crystal	symmetry	case	functional	remark	result
KAuH2	P4/mmm, tetragonal	-	r2SCAN	-	formation energy -0.28 eV/atom
PtIrCl8	C222	(001) surface, another cut	r2SCAN+rVV10	-	work function 7.13 eV
Cs6PdS2	P-31m, trigonal	-	r2SCAN+rVV10	-	volume 44.6 Å³/atom
Al1Ga35N36 containing carbon as an impurity	-	-	HSE06 with charge correction, and PBE+U band edges corrected to HSE06	-	level above the valence edge 0.9762 eV
CsZnP	P63/mmc, hexagonal	-	r2SCAN+rVV10	-	density 4.58 g/cm³; energy above competing phases -78 meV/atom; cohesive energy 2.55 eV/atom
c-BN with 10^19.78 cm⁻³ of Be incorporated during growth (1700 °C, anion share 0.5, 10^−1 bar hydrogen) and a subsequent anneal at 700 °C	-	-	VASP (PBEsol)	hydrogen from H2 or its compound with the anion, whichever gives it the lower chemical potential	acceptor level 0.174 eV
CsCuThTe3	Cmcm, orthorhombic	-	r2SCAN+rVV10	-	magnetic moment 0.00 μB/atom
CsLa2Au3Si3	P-6m2	-	PBE	-	formation energy -0.61 eV/atom